Q: What does TASK on r²SCAN geometries give for C2/m β-Ga2O3 with 8.33% Zr-for-Ga substitution (3.2×10²¹ dopants per cm³) (neutral dopant in a periodic supercell, site coordinated by 6 O, undoped r2SCAN lattice parameters, without SOC) (remark: not checked against measurements; dopant states pin the Fermi level, so the carrier count is an estimate)?
A: The rms electron–impurity matrix element times supercell volume at momentum transfer 0.87 Å⁻¹, 1.74 eV from the band edge is 29 eV Å³.

Q: What does PBEsol ΔSCF on r²SCAN+rVV10 geometries give for a C atom (in a molecule with no bond to the surface; bonded to 2 H, O and C) of intact adsorbed SiMe3(OEt) on amorphous SiO2 with 4.1 OH per nm² (coverage 0.69 per nm²) (remark: its lab check passed, but had no case like this; one small patch, and a learned potential made the glass; the surface is metastable, as it has a lower form)?
A: The EB(C 1s) (adsorbate-free surface E_vac = 0, calibrated to one experimental line) is 291.91 eV.

Q: What does r²SCAN+rVV10//rev-vdW-DF2 give for the surface dissociation step CH3CH2CH2C* + * → CH3CH2CHC* + H* on Al/Ni-terminated NiAl(110) (remark: the same calculation in rev-vdW-DF2 missed its lab check)?
A: The activation energy from the adsorbed reactant is 0.66 eV.

Q: What does ωB97M-V/C-PCM//B3LYP-D4 give for the reaction of Si(OH)3(CH2CH3) with HF in water to give CH3(CH3) and SiF(OH)3 (purely implicit solvation in pure water, undissociated molecules at 1 M) (remark: checked against only a few measurements)?
A: The free energy of reaction ΔGr (T = 25 °C) is -145.0 kJ/mol.